Computed values

We ran transition-state theory on optB88-vdW//r²SCAN+rVV10 on H2 adsorbed on a full inhibitor layer of butyl(dimethylamino)dimethylsilane (bound by SiMe2(nBu)(NMe2) + H* → SiC6H15* + C2H7N; 2.1 per nm²) on amorphous SiO2 with 4.1 OH per nm² (1.45 nm² cell, gas at 10 Pa) (remark: r2SCAN+rVV10 missed its lab check on layers' densities and losses; one patch of a glass that a learned potential made; the slab has a lower form) and found that its log10 of the equilibrium fractional coverage by the intact molecule at 250 °C, ignoring reactions is -9.2.